We ran DFT (PBE) on Mn<sub>2</sub>GaSi (Pmn2<sub>1</sub>, orthorhombic) (remark: doubtful) and found that its density of states within about 0.2 eV of the Fermi level is 0.760 states/eV per atom.

We ran r2SCAN meta-GGA on the (0001) surface of Mo2As2O (R-3m) (18.9 Å film) and found that its density of states within about 0.2 eV of the Fermi level is 0.799 states/eV per atom.